According to HSEsol, GeV₄S₈ in F4̄3m has an energy of formation of -1.13 eV/atom.
According to r²SCAN, Sr₃Ni₃Ga₄ in R3m has an energy of formation of -0.47 eV/atom.